Simulation summary

crystal & space group & functional & result \\
\hline
Ra2HfTiO6 & Fm-3m & G₀W₀@r2SCAN, with spin-orbit coupling where it matters, at 300 K & density-of-states mass of the holes by G0W0 2.45 mₑ \\
Ti2C & R-3m & vdW-DF3-opt2 & net moment 0.00 μB per atom \\